Calculated properties

At the r2SCAN with a full core hole level, an O atom (neighbours In at 2.12 Å (which has 5 O), In at 2.22 Å (6 O), In at 2.26 Å (6 O), In at 2.26 Å (6 O); 2.33 Å from the defect) at an O vacancy (charge +2; the missing O was bonded to 2 In and 1 Ga; nearest metals Ga at 2.3 Å, In at 2.5 Å, In at 2.5 Å, Ga at 2.6 Å and In at 2.9 Å) in amorphous In-Ga oxide (In:Ga = 3:1) (remark: such values missed their lab check; a learned potential made the glass) shows an O K-edge XANES onset shift (same atom, with defect minus without) of -0.02 eV and a shift in the center of gravity of the O K-edge absorption relative to the same atom without the defect of -0.29 eV.
At the DFT (r2SCAN) level, Zn migration by the vacancy mechanism in zinc-blende GaAs in F-43m (path: the lowest for long-range travel, on Ga's site, paired with a vacancy of Ga, charge -4) (remark: the pair may not be bound; a rival form or path lies close; this method missed its lab check) shows a migration volume (positive if pressure raises the barrier) of 0.4 Å³, a biaxial strain sensitivity of the activation energy for migration, (001) plane, tension positive, signed minimum over orientations of -55 meV/%, a biaxial strain sensitivity of the activation energy for migration, (001) plane, tension positive, signed maximum over orientations of 83 meV/%, a minimum strain derivative of the migration barrier over orientations, uniaxial stress along [110] (tensile strain positive) of -32 meV/% and an upper limit over orientations of the slope of hopping barrier versus tensile strain, uniaxial loading along [110] of 61 meV/%.
According to DFT (r2SCAN), a Ga atom (bonded to 5 O; 2.82 Å from the defect) at interstitial H (charge +1; as a hydroxyl; nearest metals Ga at 2.3 Å, Ga at 2.6 Å, Ga at 2.8 Å, Ga at 2.8 Å and Ga at 2.8 Å) in amorphous In-Ga oxide (In:Ga = 1:5) (remark: not checked against measurements; a learned potential made the glass; without the cell's charged background, about 0.2 eV higher per unit of positive charge; with the core hole its sign may differ) has an initial-state ΔBE(Ga 1s) vs. the Ga mean in the defect-free film of 0.22 eV and an initial-state chemical shift of the Ga 1s XPS binding energy from the same atom's defect-free value of 0.08 eV.
At the DFT (r2SCAN) level, CuAl2 in I4/mcm (C16 structure, (011)[11-1] shear, all other stress components relaxed) shows a bond distance r_Cu–Al (bond with the largest elongation, shear strain 0%) of 2.551 Å, a bond distance r_Cu–Al (bond with the largest elongation, shear strain 1.4%) of 2.564 Å, a bond distance r_Cu–Al (bond with the largest elongation, shear strain 3.5%) of 2.587 Å, a bond distance r_Cu–Al (bond with the largest elongation, shear strain 5.2%) of 2.612 Å, a bond distance r_Cu–Al (bond with the largest elongation, shear strain 6.1%) of 2.625 Å and a bond distance r_Cu–Al (bond with the largest elongation, shear strain 7%) of 2.639 Å.
According to HSE06 ΔSCF on r2SCAN+rVV10 geometries, a B atom (bonded to 3 Cl, and to O of the surface) of intact adsorbed BCl3 on hydroxylated m-ZrO2(-111) at a bridging OH coverage of 4.5 nm⁻² (at a coverage of 0.75/nm²) (remark: not checked against measurements; a bond of the surface opens) has a ΔBE(B 1s) vs. gas-phase BCl3 (reference B bonded to 3 Cl) of -2.02 eV.
At the BEEF-vdW on rev-vdW-DF2 geometries level, an ordered monolayer of the sulfonic acid C12H26O3S (R-SO3H → RSO3* + H*, R = dodecyl, H* on a surface anion) on adsorbate-free AlN(10-10) (Γ = 2.59 molecules nm⁻², 2/cell) (remark: this kind of calculation missed its lab check; such changes were mostly too negative) shows a work function change upon coating (vacuum level shift, no band bending) of -0.24 eV.
According to ωB97M-V/SMD//B3LYP-D4, the aqueous reaction of H3PO4 with Si(NH2)2(OH)–NHSiH3 (a molecular model of silicon nitride) to cleave the Si–N linkage (explicit solvation by 2 further H2O, 1 mol dm⁻³ etchant, by an associative mechanism) (remark: this method missed its lab check) has an Eel(INT3, adduct) − Eel(separated reactants) of -146.3 kJ/mol, an electronic energy of the fourth saddle point (Si–N dissociation step) relative to the separated-reactant asymptote of -104.8 kJ/mol and an electronic energy of the product complex relative to the isolated reactants of -112.3 kJ/mol.
According to BEEF-vdW on rev-vdW-DF2 geometries, an ordered monolayer of the sulfonic acid C4H10O3S (R-SO3H → RSO3* + H*, R = butyl, H* on a surface anion) on unmodified HfO2(-111) in the monoclinic phase (Γ = 2.29 molecules nm⁻², 1/cell) (remark: this kind of calculation missed its lab check; such changes were mostly too negative) has a work function change upon coating (vacuum level shift, no band bending) of -1.55 eV.